Computed values

Q: What does r²SCAN give for Ba2ZnF6 (P-3m1) (-0.75% uniaxial strain along [0001])?
A: The strain energy is 0.222 meV atom⁻¹ and the uniaxial stress (tension positive) is -0.657 GPa.

Task: estimate the r²SCAN result for tetragonal FeCoNi₂ (P4/mmm, tetragonal) (+2% biaxial strain in the (001) plane).
Answer: cell parameter a 3.551 angstrom, cell length c 3.512 angstrom, crystal density 8.704 g/cm^3, avg. NN distance rNN 2.497 angstrom, minimum first-shell distance around Fe 2.497 angstrom and maximum distance from Fe to its first-shell neighbors 2.511 angstrom

Q: What does r²SCAN give for rhombohedral ordered Cd₀.₈Hg₀.₂S₀.₂Te₀.₈ (R3m, rhombohedral)?
A: The frequency of the lowest Γ-point optical mode (negative values denote imaginary frequencies) is 17.96 cm^-1.

Task: estimate the r²SCAN result for rhombohedral Ti₂AgAl₃ (R3̄m, rhombohedral).
Answer: formation energy from the elements -0.33 eV per atom

Q: What does r²SCAN give for monoclinic ordered Sc₀.₂₅In₀.₅Ga₀.₂₅N (C2/m, monoclinic) (remark: without LO-TO splitting)?
A: The highest optical phonon frequency at Γ is 619 cm^-1.

Q: What does rVV10 give for monoclinic LiPS (P2₁/m, monoclinic) (remark: without LO-TO splitting)?
A: The highest optical phonon frequency at Γ is 479 cm^-1.

Q: What does HSE06 give for rhombohedral NiWF₆ (R3̄, rhombohedral)?
A: The atomic volume is 13.7 Å³/atom.

Task: estimate the GGA-PBEsol result for BeZnSe2 (Pmc21).
Answer: static relative permittivity 9.0